Computed values

Calculations on face-centered cubic Mo with DFT-PBEsol yield a density of states within about 0.2 eV of the Fermi energy of 1.205 states/eV per atom and an average Fermi velocity of 5.620 10⁵ m/s.
With DFT-r2SCAN, we obtain for RhAg$_4$ (#87) a theoretical E$_g$ of 0.00 eV.
With DFT-PBEsol, we obtain for KPb$_2$PF$_2$ (#187) (at 2 GPa) a theoretical minimum direct energy gap of 1.037 eV.
With GFN1-xTB (tight binding), we obtain for NbW$_3$S$_8$ (#187) ((0001) biaxial strain, ε = -3%) an average volume per atom of 16.1 A^3/atom.
With MACE-MPA-0 (machine-learned potential), we obtain for InSc2AlSe6 (R3) an average volume per atom of 24.0 A^3/atom.
Calculations on GeSi7C8 (Pm) (on the lattice of SnSi7C8) with HSE06@PBE yield a theoretical E$_g$ of 2.89 eV.
Calculations on Ge1 Hg1 O3 (R32) with DFT-PBE yield a theoretical E$_g$ of 0.00 eV.
When Mg (P63/mmc) is measured, the highest zone-centre phonon is 7.23 THz (hcp, 290 K, Γ3+ mode, from force-constant fit to measured phonon data). Calculations on hcp Mg (#194) with MACE-MPA-0 (machine-learned potential) (remark: without LO-TO splitting) yield a maximum zone-center phonon frequency (no LO-TO splitting) of 222 cm⁻¹.
As measured, Al0.5In0.5N (alloy, wurtzite, P63mc) has an optical gap of 2.56 eV (film, sputtered on sapphire, degenerate n-type 10^20-10^21 cm-3, Burstein-Moss shifted). Calculations on InAlN2 (P3m1) with GW (G0W0@PBE) yield a theoretical E$_g$ of 1.79 eV.
Calculations on GaSn11 (Cm) (-2.4% biaxial strain in the (001) plane, other dimensions held) with DFT-PBEsol yield a density of states within about 0.4 eV of the Fermi energy of 0.450 states/eV per atom and a direction-averaged in-plane stress σ$_{ip}$ (positive for tension) of -3.284 GPa.
Calculations on CuZnH$_2$ (#123) with DFT-PBEsol yield an average volume per atom of 8.4 A^3/atom.
Experimentally, unstrained Ag3AsS3 (R3c) has a density of 5.6 g/cm³. Experimentally, unstrained Ag3AsS3 (proustite, R3c) has a = 10.76, c = 8.66 Å. Calculations on Ag$_3$AsS$_3$ (#161) (-1.5% [0001] uniaxial strain) with DFT-PBEsol yield an a-axis length of 10.69 angstrom, a c-axis lattice parameter of 8.650 angstrom, a density ρ of 5.762 g/cc, a ⟨d$_{NN}$⟩ of 2.351 angstrom, a min. As–1NN distance of 2.301 angstrom and a longest As–neighbour distance in the first coordination sphere of 2.301 angstrom.